Calculated properties

B2GP-PLYP-D3(BJ)//ωB97X-D3(BJ) gives the gas-phase dissociation SiCpH3 → SiCpH2 + H (remark: not checked against measurements) a BDE(0 K) of 3.82 eV.
ωB97M-V/SMD//B3LYP-D4 predicts that Ge–Si bond oxidation in Ge(SiH3)(OH)2-SiH3 (SiGe model cluster) by aqueous HO2⁻ (6 additional explicit water molecules, 1 M etchant, stepwise oxidation) (remark: this method missed its lab check) has a ΔG(separated reactants → reactant complex) at 25 °C of 8.4 kJ mol⁻¹, a G_rel of the 1st TS (forming Si–O bond, 25 °C, zero at separated reactants) of 20.0 kJ mol⁻¹, a Gibbs energy change on forming the intermediate (bond not yet broken) from the isolated reactants at 25 °C of 4.7 kJ mol⁻¹, a Gibbs energy of the second transition state relative to the separated reactants (Ge-O forms, Ge-Si breaks, O-O breaks and H transfer, 25 °C) of 13.9 kJ/mol and a product-complex free energy at 25 °C, referenced to the free reactants of -455.8 kJ mol⁻¹.
r²SCAN predicts that an H atom (neighbours Zn at 1.64 Å (which has 3 O), In at 2.17 Å (5 O); nearest O at 2.58 and 2.75 Å) at an O vacancy holding one H (charge 0; as H on metal; the missing O was bonded to 2 In, 1 Ga and 1 Zn; nearest metals Zn at 1.9 Å, Ga at 1.9 Å, In at 2.0 Å, In at 2.4 Å and Zn at 3.2 Å) in a-InGaZnO4 cooled at a rate of 3 × 10¹² K/s (remark: not checked against measurements; a learned potential made the glass; it may ionize in a larger cell; this form is never the stable one in HSE06) has an isotropic ¹H HFCC of 195 MHz, a smallest-magnitude principal value of the ¹H hyperfine tensor of 192 MHz, a middle eigenvalue of the ¹H hyperfine matrix (ordered by magnitude) of 195 MHz and a principal value of A(¹H) with the largest magnitude of 200 MHz.
a mean-field microkinetic model on optB88-vdW//rev-vdW-DF2 (worse than guessing on published processes) predicts that the thermal ALD recipe for Ir on Ir(111) (Ir(acac)3 dose, purge, N2H4 dose, purge) (doses: 10 Pa for 2 s then 100 Pa for 10 s, with 5 s purges, acac: acetylacetonate) (remark: this model missed its lab check; the model has no sink for the precursor's carbon, so any that stays limits growth; no sign that the precursor is stable) has an upper temperature limit of the ALD window (scanned from 50 to 400 °C) of 400 °C.
optB86b-vdW on r2SCAN geometries predicts that Hf_Cu in Cu (copper) (Fm-3m, No. 225) (remark: not checked against measurements) has an E_sol(Hf) vs. bulk Hf of 0.24 eV.
HSE06 predicts that Sc5Rh2In4 (Pbam) (r2SCAN structure, axes c < a < b) has a ballistic-limit conductance per cross-sectional area, current crossing the (001) plane of 0.422 ×10¹⁵ S/m², a ballistic-limit conductance per cross-sectional area, current crossing the (100) plane of 0.244 ×10¹⁵ S/m², a ballistic-limit conductance per cross-sectional area, current crossing the (010) plane of 0.245 ×10¹⁵ S/m², a ballistic-limit conductance per cross-sectional area, current crossing the (110) plane of 0.247 ×10¹⁵ S/m², a ballistic-limit conductance per cross-sectional area, current crossing the (101) plane of 0.421 ×10¹⁵ S/m² and a ballistic-limit conductance per cross-sectional area, current crossing the (011) plane of 0.423 ×10¹⁵ S/m².
harmonic transition-state theory on rev-vdW-DF2 predicts that cyclo[CCCH(O)CHCH]* → CCHCHCH(C)O* on Ru(10-11) (remark: this method missed its lab check on barriers; the saddle has no imaginary mode on a rigid slab; DFT didn't follow the whole path) has a base-10 logarithm of the forward reaction rate constant in s⁻¹ at 200 °C of 10.2, a base-10 logarithm of the forward reaction rate constant in s⁻¹ at 300 °C of 10.8, a base-10 logarithm of the forward reaction rate constant in s⁻¹ at 400 °C of 11.3 and a base-10 logarithm of the reverse reaction rate constant in s⁻¹ at 300 °C of 3.0.
r2SCAN+rVV10 gives a free-standing (111) film of 5 cation layers cut from cubic (Fm-3m) HfO2 (at -3% biaxial strain, bare, held to its symmetry) (remark: not checked against measurements) an energy of the corresponding bulk at the same strain with respect to unstrained monoclinic (P21/c) bulk of 268.1 meV per cation.